Calculations on the reaction Ru(EtCp)(NC4H4) → Ru(EtCp)* + NC4H4* (Ru(EtCp)(NC4H4) = (ethylcyclopentadienyl)(pyrrolyl)ruthenium) on clean Ru(0001) (supercell area 1.01 nm², p_gas = 10 Pa) with transition-state theory on r2SCAN+rVV10 (remark: this method missed its lab check on sticking probabilities; a higher saddle may lie on the way; crowded by its periodic images; the adsorbed molecule has a nearly broken bond; the product can fall back, so it assumes a further step that takes 1 s) yield a log10 of net reaction events per site per second at 150 °C, disregarding competing reactions of -3.4, a log10 of net reaction events per site per second at 250 °C, disregarding competing reactions of -2.5, a log10 of net reaction events per site per second at 350 °C, disregarding competing reactions of -1.9 and a log10 of net reaction events per site per second at 450 °C, disregarding competing reactions of -1.4.
Calculations on the gas-phase dissociation nPrOH → C2H5 + CH2OH (parent molecule: 1-propanol) with PBE0-D3(BJ)//ωB97X-D3(BJ) (remark: not checked against measurements) yield a dissociation energy at 0 K of 3.47 eV.
Calculations on an O atom (bonded to 1 In, 1 Ga and 2 Zn at 1.88 to 2.45 Å) in amorphous phase of InGaZnO4 (270 K/ps quench) (defect-free, melt-quenched sample 1) with r2SCAN (remark: such values missed their lab check; a learned potential made the glass) yield a ¹⁷O QCC (C_Q) of 5.58 MHz and an asymmetry parameter of the nuclear quadrupole interaction of 0.20.
With PBEsol (partly with r2SCAN force constants) + T-matrix and Boltzmann transport, we obtain for the point defect Al_Si in 4H-SiC (4H phase, defect on the Si h site, charge state -1, without free-carrier scattering, orientationally averaged) (remark: the same calculation in r2SCAN missed its lab check on dopants that give free carriers; the defect's scattering is probably a little low) a k_L (300 K, defect conc. 1e17 cm⁻³) of 425 W/m-K, a lattice thermal conductivity at room temperature for a defect concentration of 1 × 10¹⁸ cm⁻³ of 425 W/m-K, a lattice thermal conductivity at room temperature for a defect concentration of 1 × 10¹⁹ cm⁻³ of 420 W/m-K, a phonon thermal conductivity at room temperature and a defect density of 1 × 10²⁰ cm⁻³ of 381 W/m-K and a phonon thermal conductivity at room temperature and a defect density of 1 × 10²¹ cm⁻³ of 259 W/m-K.